{"formula": "Au2S3Sn", "sg": "Cmc21", "case": "negative charge carriers (e⁻)", "xc": "r2SCAN+SOC", "maximum S²σ/τ at 300 K [×10¹⁰ W/(m K² s)]": 12, "maximum S²σ/τ at 600 K [×10¹⁰ W/(m K² s)]": 27, "maximum S²σ/τ at 900 K [×10¹⁰ W/(m K² s)]": 34}
{"formula": "rhodium(III) sulfide (Rh2S3)", "sg": "Pbcn", "case": "hole carriers", "xc": "HSE06+SOC", "maximum S²σ/τ at 300 K [×10¹⁰ W/(m K² s)]": 7.3, "maximum S²σ/τ at 600 K [×10¹⁰ W/(m K² s)]": 24, "maximum S²σ/τ at 900 K [×10¹⁰ W/(m K² s)]": 43}
{"formula": "ScInTe3", "sg": "Cmc21", "case": "electrons", "xc": "r2SCAN+SOC", "remark": "The undoped crystal's own electrons and holes change the coefficient by 10 μV/K or more up to 10¹⁸ per cm³ at 600 K and up to 10¹⁹ at 900 K, and the second set's often at heavier doping and lower temperature too. Those values hang on the gap, and on giving electrons and holes the same relaxation time. r2SCAN usually makes a gap too narrow. HSE06 gives these bands a gap of 0.86 eV", "maximum S²σ/τ at 300 K [×10¹⁰ W/(m K² s)]": 13, "maximum S²σ/τ at 600 K [×10¹⁰ W/(m K² s)]": 26, "maximum S²σ/τ at 900 K [×10¹⁰ W/(m K² s)]": 37}
{"formula": "CuP10", "sg": "P-1", "case": "hole carriers", "xc": "r2SCAN+SOC", "remark": "The undoped crystal's own electrons and holes change the coefficient by 10 μV/K or more up to 10¹⁸ per cm³ at 900 K, and the second set's often at heavier doping and lower temperature too. Those values hang on the gap, and on giving electrons and holes the same relaxation time. r2SCAN usually makes a gap too narrow. HSE06 gives these bands a gap of 1.67 eV", "maximum S²σ/τ at 300 K [×10¹⁰ W/(m K² s)]": 11, "maximum S²σ/τ at 600 K [×10¹⁰ W/(m K² s)]": 14, "maximum S²σ/τ at 900 K [×10¹⁰ W/(m K² s)]": 15}
{"formula": "lanthanum yttrium oxide (LaYO3)", "sg": "Imma", "case": "negative charge carriers (e⁻)", "xc": "HSE06+SOC", "maximum S²σ/τ at 300 K [×10¹⁰ W/(m K² s)]": 4.0, "maximum S²σ/τ at 600 K [×10¹⁰ W/(m K² s)]": 13, "maximum S²σ/τ at 900 K [×10¹⁰ W/(m K² s)]": 25}
{"formula": "BaGaSnH", "sg": "P3m1", "case": "holes", "xc": "r2SCAN+SOC", "remark": "The undoped crystal's own electrons and holes change the coefficient by 10 μV/K or more up to 10¹⁸ per cm³ at 600 K and up to 10¹⁹ at 900 K, and the second set's often at heavier doping and lower temperature too. Those values hang on the gap, and on giving electrons and holes the same relaxation time. r2SCAN usually makes a gap too narrow. HSE06 gives these bands a gap of 0.69 eV", "maximum S²σ/τ at 300 K [×10¹⁰ W/(m K² s)]": 3.3, "maximum S²σ/τ at 600 K [×10¹⁰ W/(m K² s)]": 15, "maximum S²σ/τ at 900 K [×10¹⁰ W/(m K² s)]": 35}
{"formula": "Au2BaS4Sn", "sg": "C2221", "case": "negative charge carriers (e⁻)", "xc": "HSE06+SOC", "maximum S²σ/τ at 300 K [×10¹⁰ W/(m K² s)]": 2.5, "maximum S²σ/τ at 600 K [×10¹⁰ W/(m K² s)]": 6.5, "maximum S²σ/τ at 900 K [×10¹⁰ W/(m K² s)]": 11}
{"formula": "Sr2MgP2", "sg": "Cmc21", "case": "holes", "xc": "r2SCAN+SOC", "peak relaxation-time-normalized power factor at 300 K with S at least 100 μV K⁻¹ in absolute value [×10¹⁰ W/(m K² s)]": 5.9}